KCa2Fe4As4F2 (I4/mmm): calculated and measured properties

Band gap: lab: 0 eV (12442 type, a metal, no gap) | calculated: DFT (r2SCAN) 0.00 eV